Task: estimate the rVV10 result for ordered Sn<sub>0.125</sub>Ge<sub>0.875</sub>Se [Cm, #8] (+2.4% biaxial strain in the (001) plane).
Answer: volume per atom 26.4 Å^3/atom

Task: estimate the DFT (PBEsol) result for ZnP<sub>2</sub>O<sub>6</sub> (zinc metaphosphate) [Cc, #9] (-1% biaxial strain in the (001) plane).
Answer: strain energy E<sub>s</sub> 1.032 meV/atom and mean in-plane normal stress in the tension-positive convention -0.847 GPa

Task: estimate the HSE06@PBE result for ordered In<sub>1.5</sub>Al<sub>0.5</sub>O<sub>3</sub> [R3, #146] (-1.6% biaxial strain in the (0001) plane).
Answer: calculated band-gap energy 3.66 eV

Q: What does PBE+D3(BJ) give for 2H-indium monoarsenide?
A: The B<sub>0</sub> is 53 GPa.
Experiment gives InAs (zincblende, F-43m) a bulk modulus of 60 GPa.